First-principles data

We ran rev-vdW-DF2 on an ordered monolayer of the thiol C4H10S (R-SH → RS* + ½ H2, R = butyl) on bare Mo(110) (4.09 molecules per nm², 2 per cell) (remark: this kind of calculation missed its lab check) and found that its adlayer thickness from the outermost atom of the uncoated surface to that of the adsorbates, disregarding hydrogen is 5.7 Å.

When an ordered monolayer of the phosphonic acid C12H27O3P (R-PO(OH)2 → RPO3H* + ½ H2, R = dodecyl) on bare Cu(100) (5.26 molecules per nm², 2 per cell) is calculated with rev-vdW-DF2 (remark: this kind of calculation missed its lab check; a proton has passed between the heads, so the equation gives their average form), the adlayer thickness from the outermost atom of the uncoated surface to that of the adsorbates, disregarding hydrogen is 17.3 Å.

We ran rev-vdW-DF2 on an ordered monolayer of the thiol C10H5F17S (R-SH → RS* + H*, R = 1H,1H,2H,2H-perfluorodecyl, H* on a surface anion) on clean Cu2O(111) (1.61 molecules per nm², 1 per cell) (remark: this kind of calculation missed its lab check; a non-stoichiometric surface may be more stable; includes a rearrangement of the surface) and found that its adlayer thickness from the outermost atom of the uncoated surface to that of the adsorbates, disregarding hydrogen is 7.3 Å.

When an ordered monolayer of the amine C8H19N (R-NH2 → RNH2*, R = octyl) on bare (0001)-oriented α-Al2O3 substrate (2.56 molecules per nm², 1 per cell) is calculated with rev-vdW-DF2 (remark: this kind of calculation missed its lab check), the adlayer thickness from the outermost atom of the uncoated surface to that of the adsorbates, disregarding hydrogen is 6.6 Å.

We ran rev-vdW-DF2 on an ordered monolayer of the phosphonic acid C8H19O3P (R-PO(OH)2 → RPO3H* + ½ H2, R = octyl) on bare W(110) substrate (4.72 molecules per nm², 1 per cell) (remark: this kind of calculation missed its lab check) and found that its adlayer thickness from the outermost atom of the uncoated surface to that of the adsorbates, disregarding hydrogen is 11.6 Å.

We ran rev-vdW-DF2 on an ordered monolayer of the phosphonic acid C8H19O3P (R-PO(OH)2 → RPO3H* + H*, R = octyl, H* on a surface anion) on bare monoclinic HfO2(-111) (2.29 molecules per nm², 1 per cell) (remark: this kind of calculation missed its lab check; protons moved, so the layer isn't quite the equation's product) and found that its adlayer thickness from the outermost atom of the uncoated surface to that of the adsorbates, disregarding hydrogen is 6.6 Å.

When an ordered monolayer of the carboxylic acid C3H6O2 (R-COOH → RCOO* + H*, R = ethyl, H* on a surface anion) on adsorbate-free monoclinic WO3(001) surface (1.84 molecules per nm², 1 per cell) is calculated with rev-vdW-DF2 (remark: this kind of calculation missed its lab check; protons moved, so the layer isn't quite the equation's product), the adlayer thickness from the outermost atom of the uncoated surface to that of the adsorbates, disregarding hydrogen is 1.8 Å.

We ran rev-vdW-DF2 on an ordered monolayer of the carboxylic acid C13H23F3O2 (R-COOH → RCOO* + ½ H2, R = 12,12,12-trifluorododecyl) on bare Ru(0001) substrate (3.97 molecules per nm², 1 per cell) (remark: this kind of calculation missed its lab check) and found that its adlayer thickness from the outermost atom of the uncoated surface to that of the adsorbates, disregarding hydrogen is 14.9 Å.